aqueous-phase Hf(OH)₃-OZr(OH)₃, prior to attack on the bond marked by the dash / ωB97M-V/SMD//B3LYP-D4 / Wiberg bond order (WBO) of the hafnium–oxygen bond to the leaving group 0.92 / charge of the central Hf in Knizia's intrinsic atomic orbital scheme 1.86 e / leaving O atom charge (IAO) -0.85 e / E_HOMO -10.867 eV / lowest virtual orbital energy εL (possibly a diffuse state) 0.490 eV
gas-phase reaction Al(CH3CH(CH2)CH3)2(hfac) → Al(CH3CH(CH2)CH3)(CH3CHCH2)(hfac) + CH3, hfac: hexafluoroacetylacetonate / a collision-limit estimate on r2SCAN-D4//PBE0-D3(BJ) with Lindemann falloff (remark: not checked against measurements) / log10 of an upper bound on the rate constant in s⁻¹ at 300 °C, in 100 Pa of N₂ -2.2
delta-SnAu, cell and coordinates from the r²SCAN meta-GGA / r2SCAN + SOC / ballistic conductance per unit area across the (0001) plane 0.637 ×10¹⁵ S/m² / ballistic conductance per unit area across the (10-10) plane 0.681 ×10¹⁵ S/m² / ballistic conductance per unit area across the (11-20) plane 0.693 ×10¹⁵ S/m² / ballistic conductance per unit area across the (10-11) plane 0.651 ×10¹⁵ S/m²
one Cd atom on free-standing monolayer h-BN with a four-atom hole (one B and its three neighbours) / rev-vdW-DF2 on r2SCAN+rVV10 geometries (remark: not checked against measurements) / through-plane migration barrier across the sheet from the landing site 2.77 eV
overall ALD reaction Ru(CH₂CHCHCH₂)(CO)₃(g) + 2 N₂H₄(g) → Ru(s) + 4 HCN(g) + 3 CO(g) + 5 H₂(g) / rev-vdW-DF2 (remark: this method missed its lab check, putting depositions too far uphill) / E_elec(products) − E_elec(reactants) 7.05 eV / free energy change of the reaction at 200 °C, 1 bar of each gas -0.42 eV / free energy change of the reaction at 300 °C, 1 bar of each gas -1.67 eV / free energy change of the reaction at 400 °C, 1 bar of each gas -2.92 eV
single H2O inserted into amorphous In-Ga-Zn oxide (10:1:1 cation ratio) as an intact molecule or an OH pair, charge 0, as two hydroxyls, with O bonded to In at 2.15 Å, In at 2.17 Å, and O bonded to In at 2.22 Å, In at 2.23 Å, In at 2.25 Å / r2SCAN (remark: a learned potential made the glass) / highest harmonic vibrational frequency of the defect atoms (host fixed) 3290 cm^-1 / mean QTAIM charge of those O atoms -1.32 e
e + PdOF → F + PdO+ + 2e (dissociative ionization, gas phase) / CCSD(T)//ωB97X-D3(BJ) (remark: not checked against measurements) / Eth (thermochemical, 0 K) 12.71 eV
isolated neutral Rb–Nb atom pair, most stable electronic state found within the spin-unrestricted approach / scalar-relativistic ωB97M-V (remark: unlike r2SCAN's) / number of excess majority-spin electrons at a distance of 0.3 Å 0.00 / number of excess majority-spin electrons at a distance of 2.2 Å 4 / number of excess majority-spin electrons at a distance of 2.4 Å 4 / number of excess majority-spin electrons at a distance of 2.6 Å 4 / number of excess majority-spin electrons at a distance of 2.8 Å 4
hydroxylated monoclinic ZrO2(-111), with 4.5 bridging OH per nm², reaction O-H* + Hf(MeCp)2Me2 → O-Hf(MeCp)2Me* + CH4 (Hf(MeCp)2Me2 = dimethylbis(methylcyclopentadienyl)hafnium), 1.33 nm² cell, gas at 10 Pa / transition-state theory on r2SCAN+rVV10 (remark: this method missed its lab check on sticking probabilities; a lower path may exist) / lg(r_net / s⁻¹) per site, competing pathways excluded, T = 150 °C 4.1 / lg(r_net / s⁻¹) per site, competing pathways excluded, T = 250 °C 3.5 / lg(r_net / s⁻¹) per site, competing pathways excluded, T = 350 °C 2.7 / lg(r_net / s⁻¹) per site, competing pathways excluded, T = 450 °C 2.0
gaseous AuMe3, name: trimethylgold / ωB97M-V//ωB97X-D3(BJ) / energy of the relaxed cation relative to the cation at the neutral geometry -0.41 eV / change in anion energy upon geometry optimization from the neutral structure -0.25 eV
isolated neutral Li–Br atom pair, lowest-energy state found, classical scattering from the repulsive branch, as a function of c.m. collision energy / scalar-relativistic ωB97M-V (remark: not checked against measurements) / transport cross section at 100 eV 1.88 Å² / transport cross section at 300 eV 0.939 Å² / transport cross section at 1000 eV 0.376 Å² / transport cross section at 3000 eV 0.138 Å²
interstitial H in a-InGaZnO₄ at a reduced density of 5.53 g/cm³, model 3 (168 atoms/cell), Fermi level at EC, reservoir ½H₂ / DD-PBE0 (remark: a learned potential made the glass; not checked against measurements; includes a lasting rearrangement of the glass) / formation energy E_f at the most favorable site for OH with two neighboring trapped electrons at charge -1 -0.45 eV
gaseous SbH2(OiPr), name: dihydrido(isopropoxo)antimony / ωB97M-V without VV10//ωB97X-D3(BJ) / total dipole moment 1.01 D
AuLa (space group Cmcm), crystal structure from r2SCAN, cell edges a, c, b in order of increasing length / r2SCAN + Boltzmann transport with a constant mean free path (remark: not checked against measurements) / three-axis average of the transverse orbital MR at a field-mean free path product of 100 T nm 1.6 % / three-axis average of the transverse orbital MR at a field-mean free path product of 1000 T nm 43 % / longitudinal orbital MR (three-axis average, field × mean free path = 100 T nm) 0.70 % / longitudinal orbital MR (three-axis average, field × mean free path = 1000 T nm) 16 %
gas-phase dissociative ionization e⁻ + tBuOH → tBu + OH⁺ + 2 e⁻, parent molecule: tert-butanol / CCSD(T)//ωB97X-D3(BJ) / Eth (thermochemical, 0 K) 17.00 eV
Os (space group P6₃/mmc), free-standing (11-20) nanofilm (thickness 1.78 nm), 13-layer slab / PBEsol on rescaled r2SCAN geometries (remark: not checked against measurements; the relaxation wasn't fully converged) / per-atom excess energy E_exc vs. bulk (0 K) 0.450 eV atom⁻¹ / energy relative to bulk, normalised to the nominal surface area (T = 0 K) 4.60 J/m²
a shorted capacitor of polar (Pca21) Hf0.5Zr0.5O2 (001) on Ti-ended TiN(111) and under W(110), 8 cation planes thick, ordered alloy, rock-salt TiN and bcc W strained to fit the film, abrupt single-domain model, polarization counted from cubic fluorite, polarized toward the top interface, at the interface that the polarization points away from / r2SCAN+rVV10 (remark: not checked against measurements) / number of contacts from film O to electrode Ti, normalized by interface area 22.7 per nm² / d_min(O_film–Ti_electrode) 2.07 Å / mean interfacial bond length between film O and electrode Ti 2.15 Å / number of contacts from film Zr to electrode Ti, normalized by interface area 12.6 per nm² / d_min(Zr_film–Ti_electrode) 2.94 Å / mean interfacial bond length between film Zr and electrode Ti 3.44 Å
Si(100)-(2×1) with two H atoms per dimer, one at each end, O atom (in C11H21O2; bonded to C, and to Si of the surface; accepting an H bond from O) of reacted 2,2,6,6-tetramethyl-3,5-heptanedione (enol) (turned into C11H21O2 (with H from the slab, on Si)), surface coverage 0.42 nm⁻² / HSE06 ΔSCF on r2SCAN+rVV10 geometries (remark: its lab check passed, but had no case like this; other products may be lower) / O 1s XPS binding energy referred to the vacuum level of the surface before adsorption and calibrated to a single measured peak 536.30 eV
polar Pca2₁ phase of ZrO₂ with 12.5 cat.% In and 12.5 cat.% Ta, stress-free, Zr₂₄In₄Ta₄O₆₄ SQS supercell, one configuration / HSE06 (remark: not checked against measurements) / mean high-frequency relative permittivity 4.69
gas-phase dissociative ionization e⁻ + SiH3(OPh) → SiH2(OPh) + H⁺ + 2 e⁻ / ωB97M-V//ωB97X-D3(BJ) (remark: not checked against measurements) / Eth (thermochemical, 0 K) 17.41 eV
ZnF2(110), ligand transfer F* + Si(CH3)4 → CH3* + SiF(CH3)3, which hands CH3 to a top Zn atom (originally bonded to 5 F), 1.65 nm² cell / rev-vdW-DF2//r2SCAN+rVV10 (remark: not checked against measurements) / energy of adsorption before the reaction step (negative if bound) -0.74 eV / reaction energy ΔE = E(separated products) − E(separated reactants) 0.45 eV / ΔE_rxn (separated reactants → adsorbed products, before desorption) -0.43 eV / E_des of the gaseous product 0.88 eV
added Li atom in a-Al₂SiO₅, charge state +1, ground-state site in each structural model, averaged over models / r2SCAN (remark: this method missed its lab check; a learned potential made the glass) / shortest interatomic distance from Li 1.95 Å
unimolecular decomposition of PtOBr(g) to PtBr(g) and O(g) / ωB97M-V//ωB97X-D3(BJ) (remark: not checked against measurements; unsure, as CCSD(T) disagrees; a ground state's spin is unsure; spin-contaminated) / bond dissociation energy at 0 K 3.52 eV
intermediate of the gas-phase ligand exchange ScCp2Cl + AlH3 → ScHCp2 + AlH2Cl, singlet, with both the reactant and the product bonds / r2SCAN-D4//ωB97X-D3(BJ) (remark: not checked against measurements) / enthalpy relative to the separated reactants at 298 K -162.0 kJ mol⁻¹